First-principles data

a-Si3N4 slab terminated by NH2 (4.3 nm⁻²) and NH (4.3 nm⁻²), reaction [C2H3O2]* + Mo(NMe2)4 → NMe2* + [C2H3O2]Mo(NMe2)3 (Mo(NMe2)4 = tetrakis(dimethylamido)molybdenum) at a full inhibitor layer of acetic acid (bound by AcOH + NH2* → C2H3O2* + NH3; 4.3 per nm²), supercell area 1.16 nm², p_gas = 10 Pa by transition-state theory on r2SCAN+rVV10 (remark: not checked against measurements; its edge-sharing tetrahedra may be unusually reactive; one patch of a glass that a learned potential made; the slab has a lower form; with estimated vibrations) => log10 of the prefactor of the reaction from the adsorbed state in s⁻¹ (250 °C) 12.0, log10 of the rate constant of the reaction from the adsorbed state in s⁻¹ (250 °C) -10.7
bare ruthenium(0001), reaction [C4H9S]* + Hf(NMe2)4 → NMe2* + [C4H9S]Hf(NMe2)3 (Hf(NMe2)4 = tetrakis(dimethylamido)hafnium) at a full inhibitor layer of butanethiol (bound by BuSH → C4H9S* + ½ H2; 5.7 per nm²), supercell area 1.57 nm², p_gas = 10 Pa by transition-state theory on r2SCAN+rVV10 (remark: not checked against measurements; a surface atom is drawn up, over an unknown barrier; an inhibitor lifts off the surface, over an unknown barrier; from a constrained structure, not a true saddle; with estimated vibrations) => log10 of the prefactor of the reaction from the adsorbed state in s⁻¹ (250 °C) 8.6, log10 of the rate constant of the reaction from the adsorbed state in s⁻¹ (250 °C) -41.1
bare W(110), reaction Ru(EtCp)2 → Ru(EtCp)* + EtCp* (Ru(EtCp)2 = bis(ethylcyclopentadienyl)ruthenium) at a full inhibitor layer of acetic acid (bound by AcOH → C2H3O2* + ½ H2; 7.4 per nm²), less one molecule per cell,, 1.48 nm² cell, gas at 10 Pa by transition-state theory on r2SCAN+rVV10 (remark: not checked against measurements; from a constrained structure, not a true saddle; the inhibitors move aside, over an unknown barrier; with estimated vibrations) => log10 of the prefactor of the reaction from the adsorbed state in s⁻¹ (250 °C) 12.6, log10 of the rate constant of the reaction from the adsorbed state in s⁻¹ (250 °C) -77.2
OH-terminated amorphous HfO2 (6.7 OH nm⁻²), reaction Hf(NEtMe)4 → HfC12H32N4(H)* (in which the surface's O-H bond parts, with what it took from the surface in brackets; Hf(NEtMe)4 = tetrakis(ethylmethylamido)hafnium) at a full inhibitor layer of acetylacetone (enol) (bound by Hacac + OH* → C5H7O2* + H2O; 3.3 per nm²), supercell area 1.19 nm², p_gas = 10 Pa by transition-state theory on r2SCAN+rVV10 (remark: not checked against measurements; crowded by its periodic images; one patch of a glass that a learned potential made; with estimated vibrations) => log10 of the prefactor of the reaction from the adsorbed state in s⁻¹ (250 °C) 9.4, log10 of the rate constant of the reaction from the adsorbed state in s⁻¹ (250 °C) -3.0
bare copper(111), reaction HfI4 → HfI3* + I* at a full inhibitor layer of acetylacetone (enol) (bound by Hacac → C5H7O2* + ½ H2; 2.7 per nm²), supercell area 1.48 nm², p_gas = 10 Pa by transition-state theory on r2SCAN+rVV10 (remark: not checked against measurements; from a constrained structure, not a true saddle; the inhibitors move aside, over an unknown barrier; the rate leaves out the wait in a deeper state, so may be far too fast; the top may be a constrained point on the way into the layer; with estimated vibrations) => log10 of the prefactor of the reaction from the adsorbed state in s⁻¹ (250 °C) 12.1, log10 of the rate constant of the reaction from the adsorbed state in s⁻¹ (250 °C) 10.0
dried amorphous SiO2 surface exposing strained Si sites (free OH density 1.4 nm⁻²), reaction Mo(CO)6 → MoC6O6* (in which the surface's Si-O bond parts), supercell area 1.45 nm², p_gas = 10 Pa by transition-state theory on r2SCAN+rVV10 (remark: this method missed its lab check on sticking probabilities; one patch of a glass that a learned potential made; the slab has a lower form; with estimated vibrations) => log10 of the prefactor of the reaction from the adsorbed state in s⁻¹ (250 °C) 13.4, log10 of the rate constant of the reaction from the adsorbed state in s⁻¹ (250 °C) 0.0
OH-terminated amorphous TiO2 (4.1 OH nm⁻²), reaction O-[C3H9Si]* + Ru(EtCp)2 → O-Ru(EtCp)* + [C3H9Si]EtCp (Ru(EtCp)2 = bis(ethylcyclopentadienyl)ruthenium) at a full inhibitor layer of (dimethylamino)trimethylsilane (bound by SiMe3(NMe2) + H* → SiC3H9* + C2H7N; 3.4 per nm²), less one molecule per cell,, supercell area 1.46 nm², p_gas = 10 Pa by transition-state theory on r2SCAN+rVV10 (remark: not checked against measurements; one patch of a glass that a learned potential made; with estimated vibrations) => log10 of the prefactor of the reaction from the adsorbed state in s⁻¹ (250 °C) 12.7, log10 of the rate constant of the reaction from the adsorbed state in s⁻¹ (250 °C) -26.3
Cu2O(100) with a bridging OH density of 5.6 nm⁻², as a model of the native oxide on Cu, reaction O-H* + RuCpEt(CO)2 → O-Ru(C5H5)(CO)2* + C2H6 (RuCpEt(CO)2 = dicarbonyl(cyclopentadienyl)(ethyl)ruthenium), supercell area 1.43 nm², p_gas = 10 Pa by transition-state theory on r2SCAN+rVV10 (remark: this method missed its lab check on sticking probabilities; with estimated vibrations) => log10 of the prefactor of the reaction from the adsorbed state in s⁻¹ (250 °C) 12.0, log10 of the rate constant of the reaction from the adsorbed state in s⁻¹ (250 °C) -4.0
amorphous WO3 with 4.1 OH/nm² (model of the native oxide on W), reaction [C2H3O2]* + HfCl4 → Cl* + [C2H3O2]HfCl3 at a full inhibitor layer of acetic acid (bound by AcOH + OH* → C2H3O2* + H2O; 3.4 per nm²), supercell area 1.46 nm², p_gas = 10 Pa by transition-state theory on r2SCAN+rVV10 (remark: not checked against measurements; an unconfirmed saddle; one patch of a glass that a learned potential made; with estimated vibrations) => log10 of the prefactor of the reaction from the adsorbed state in s⁻¹ (250 °C) 13.1, log10 of the rate constant of the reaction from the adsorbed state in s⁻¹ (250 °C) -6.9
Si(100)-2×1:H, with a single H on every dimer atom, reaction MoOF4 → MoOF4* (in which the surface's Si-H bond parts), supercell area 1.18 nm², p_gas = 10 Pa by transition-state theory on r2SCAN+rVV10 (remark: this method missed its lab check on sticking probabilities; a higher saddle may lie on the way; a spin crossing wasn't calculated; an electron probably moves on adsorption; its electronic state is in doubt; the path was followed in a higher electronic state; with estimated vibrations) => log10 of the prefactor of the reaction from the adsorbed state in s⁻¹ (250 °C) 12.9, log10 of the rate constant of the reaction from the adsorbed state in s⁻¹ (250 °C) 0.5
Mo native oxide, modeled as a-MoO3 with 4.1 OH/nm², reaction Hf(NMe2)4 → Hf(NMe2)3* + NMe2* (Hf(NMe2)4 = tetrakis(dimethylamido)hafnium) at a full inhibitor layer of acetic acid (bound by AcOH + OH* → C2H3O2* + H2O; 4.1 per nm²), less one molecule per cell,, supercell area 1.46 nm², p_gas = 10 Pa by transition-state theory on r2SCAN+rVV10 (remark: not checked against measurements; from a constrained structure, not a true saddle; its electronic state is in doubt; one patch of a glass that a learned potential made; the reference layer relaxed to a lower form; with estimated vibrations) => log10 of the prefactor of the reaction from the adsorbed state in s⁻¹ (250 °C) 11.2, log10 of the rate constant of the reaction from the adsorbed state in s⁻¹ (250 °C) 5.8
amorphous Ta2O5 with 4.7 OH per nm², reaction O-H* + Ru(tmm)(CO)3 → O-Ru(CO)3(tmm·H)* (Ru(tmm)(CO)3 = tricarbonyl(trimethylenemethane)ruthenium) at a full inhibitor layer of (dimethylamino)trimethylsilane (bound by SiMe3(NMe2) + H* → SiC3H9* + C2H7N; 3.9 per nm²), less one molecule per cell,, 1.27 nm² cell, gas at 10 Pa by transition-state theory on r2SCAN+rVV10 (remark: not checked against measurements; one patch of a glass that a learned potential made; the slab has a lower form; with estimated vibrations) => log10 of the prefactor of the reaction from the adsorbed state in s⁻¹ (250 °C) 12.9, log10 of the rate constant of the reaction from the adsorbed state in s⁻¹ (250 °C) -3.6
bare molybdenum(110), reaction MoO2(acac)2 → MoO(acac)2* + O* (MoO2(acac)2 = bis(acetylacetonato)dioxomolybdenum) at a full inhibitor layer of butanethiol (bound by BuSH → C4H9S* + ½ H2; 5.9 per nm²), supercell area 1.54 nm², p_gas = 10 Pa by transition-state theory on r2SCAN+rVV10 (remark: not checked against measurements; from a constrained structure, not a true saddle; with estimated vibrations) => log10 of the prefactor of the reaction from the adsorbed state in s⁻¹ (250 °C) 9.4, log10 of the rate constant of the reaction from the adsorbed state in s⁻¹ (250 °C) -44.5
bare cobalt(0001), reaction MoO2Cl2 → MoO2Cl* + Cl* at a full inhibitor layer of (dimethylamino)trimethylsilane (bound by SiMe3(NMe2) → SiC5H14N* + ½ H2; 2.0 per nm²), supercell area 1.47 nm², p_gas = 10 Pa by transition-state theory on r2SCAN+rVV10 (remark: not checked against measurements; from a constrained structure, not a true saddle; with estimated vibrations) => log10 of the prefactor of the reaction from the adsorbed state in s⁻¹ (400 °C) 13.2, log10 of the rate constant of the reaction from the adsorbed state in s⁻¹ (400 °C) 12.7
OH-terminated amorphous Al2O3 (7.2 OH nm⁻²), reaction O-[C3H9Si]* + MoOCl4 → O-MoOCl3* + [C3H9Si]Cl at a full inhibitor layer of (dimethylamino)trimethylsilane (bound by SiMe3(NMe2) + H* → SiC3H9* + C2H7N; 2.7 per nm²), less one molecule per cell,, supercell area 1.11 nm², p_gas = 10 Pa by transition-state theory on r2SCAN+rVV10 (remark: not checked against measurements; one patch of a glass that a learned potential made; the slab has a lower form; with estimated vibrations) => log10 of the prefactor of the reaction from the adsorbed state in s⁻¹ (400 °C) 12.2, log10 of the rate constant of the reaction from the adsorbed state in s⁻¹ (400 °C) 4.8
disordered RuO2 layer on Ru(0001), with 3.8 OH per nm² (a model of ruthenium's native oxide), reaction Ru(tmm)(CO)3 → Ru(tmm)(CO)2* + CO* (and then CO leaves to the gas; Ru(tmm)(CO)3 = tricarbonyl(trimethylenemethane)ruthenium), supercell area 1.57 nm², p_gas = 10 Pa by transition-state theory on r2SCAN+rVV10 (remark: this method missed its lab check on sticking probabilities; includes a change of the surface's moments; one patch of a glass that a learned potential made; the adsorbed molecule has a nearly broken bond) => log10 of the prefactor of the reaction from the adsorbed state in s⁻¹ (250 °C) 14.2, log10 of the rate constant of the reaction from the adsorbed state in s⁻¹ (250 °C) 0.9